Calculated properties

* SrZnCmRuO6 in Pc: r2SCAN shifted to the HSE06 gap refractive index at long wavelengths 2.41, electronic permittivity 5.80, refractive index at 589 nm 2.60, birefringence at long wavelengths 0.050, birefringence at 589 nm 0.078, onset of direct absorption at 1 per μm 2.67 eV
* B6Ba8N12Sr in Pm-3m: r2SCAN shifted to the HSE06 gap refractive index at long wavelengths 2.03, electronic permittivity 4.12, refractive index at 589 nm 2.10, Abbe number 19, onset of direct absorption at 1 per μm 3.65 eV, calculated onset above band gap 0.44 eV
* DyS8Sm3Tl4 in R-3m: r2SCAN+rVV10 shifted to the HSE06 gap refractive index at long wavelengths 2.59, electronic permittivity 6.69, refractive index at 589 nm 2.77, birefringence at long wavelengths 0.054, birefringence at 589 nm 0.069, onset of direct absorption at 1 per μm 3.08 eV
* Ba4Cd3S10Tb2 in Cmc2_1: r2SCAN+rVV10 shifted to the HSE06 gap refractive index at long wavelengths 2.33, electronic permittivity 5.41, refractive index at 589 nm 2.45, birefringence at long wavelengths 0.031, birefringence at 589 nm 0.041, Abbe number 14
* Ba4Pd3O9 in P1: r2SCAN shifted to the HSE06 gap refractive index at long wavelengths 2.28, electronic permittivity 5.21, refractive index at 589 nm 2.40, birefringence at long wavelengths 0.206, birefringence at 589 nm 0.250, Abbe number 14
* As3NSr6 in P2_1/c: r2SCAN+rVV10 shifted to the HSE06 gap refractive index at long wavelengths 2.71, electronic permittivity 7.32, refractive index at 589 nm 3.39, birefringence at long wavelengths 0.075, birefringence at 589 nm 0.423, onset of direct absorption at 1 per μm 1.46 eV
* Cl6InK2Y in R3: r2SCAN+rVV10 shifted to the HSE06 gap refractive index at long wavelengths 1.73, electronic permittivity 2.99, refractive index at 589 nm 1.77, birefringence at long wavelengths 0.011, birefringence at 589 nm 0.010, Abbe number 23
* Br6RbTlU in P-31c: r2SCAN+U shifted to the HSE06 gap refractive index at long wavelengths 1.75, electronic permittivity 3.07, refractive index at 589 nm 1.80, birefringence at long wavelengths 0.042, birefringence at 589 nm 0.048, Abbe number 23